DFT results

We ran r2SCAN+rVV10 on rescaled PBEsol geometries on adsorbed atomic O on the (111) surface of Rh (#225) (surface: unreconstructed (557), step type: A, terrace width: 13.1 Å, step length per O: 8.0 Å, site: hcp hollow at step, coordination: 2 Rh (edge) + 1 Rh (terrace)) (remark: not checked against measurements; run without spin, though the metal is nearly magnetic) and found that its relative energy ΔE with respect to the most favorable terrace site is -0.11 eV.
We ran r2SCAN+rVV10 on the reaction SiH2* → SiH* + H* (decomposition of an adsorbed fragment; the group's H moves to a surface Si atom that is two bonds from its site) bridging the two atoms of one dimer (Si and Si) on otherwise clean Si(001)-2×1, with one C atom in the nearest like top site that isn't bonded to the site (2.36 nm² cell) (remark: not checked against measurements) and found that its E_rxn to the product, at the best site located is -0.33 eV.
When the reaction MoOCl4(g) + 5/3 Si3H8(g) → MoSi2(s) + 2 SiCl2(g) + SiO(g) + 20/3 H2(g) is calculated with CCSD(T) with measured sublimation enthalpies and rev-vdW-DF2's formation energy of the solid, the ΔH(298 K) of reaction is -2.10 eV.
We ran HISS on a Si dangling bond (backed by three Si, a model of the Pb1 centre) near the interface of SiO2 on Si(001) under 1.5% biaxial tension (1.1 Å deep in Si, measured from interface 1) (remark: one site in one model; the same calculation in HSE06 failed its lab check) and found that its effective correlation energy U_eff at charge state 0 is 1.23 eV.
When an Al atom (bonded to 5 O at 1.78 to 1.95 Å; 1.9 Å into the amorphous Al2O3 from the interface) in a stack of amorphous InGaZnO4 capped with amorphous Al2O3 is calculated with HSE (remark: one small model of the interface), the IAO atomic charge of aluminum in the electronic ground state is 1.31 e.
We ran rev-vdW-DF2//r2SCAN+rVV10 on the etch step *WOCl3 + *Cl → WOCl4(g) (the W is an adatom, and takes Cl from the terrace) on W(110) with 5.3 Cl/nm² on the terrace (simulation cell with a 1.13 nm² cross-section parallel to the surface) (remark: not checked against measurements) and found that its reaction energy to the separated products is 4.78 eV, its reaction energy to the adsorbed products, before desorption is 0.64 eV and its E_des(product) is 4.14 eV.
When a two-atom system of uncharged Mg and P in free space (unrestricted formalism, lowest electronic state obtained) is calculated with scalar-relativistic ωB97M-V (remark: unlike r2SCAN's), the number of excess majority-spin electrons at a distance of 0.15 Å is 1.
We ran r2SCAN+rVV10 on the XeF2 adsorption complex on OH-covered amorphous Al2O3, with 7.2 OH groups/nm² (adsorbed without dissociation, 0.90/nm²) (remark: one small patch, and a learned potential made the glass; the surface is metastable, as it has a lower form; at best metastable, as a reacted form is lower in r2SCAN+rVV10) and found that its shortest F_ads–Al_surf bond distance is 1.94 angstrom and its largest Δd(Xe-F) on adsorption is 0.139 angstrom.